Simulation summary

r²SCAN gives diffusion of silicon along the Σ5 (210)[001] symmetrical tilt grain boundary in body-centered cubic molybdenum (remark: this method missed its lab check) an energy barrier for migration along [001] of the pair formed by Si on a Mo site and a Mo vacancy of 1.66 eV, an energy barrier for migration along [1-20] of the pair formed by Si on a Mo site and a Mo vacancy of 2.77 eV and a barrier to silicon migration by an interstitial or interstitialcy mechanism along [001] of 1.52 eV.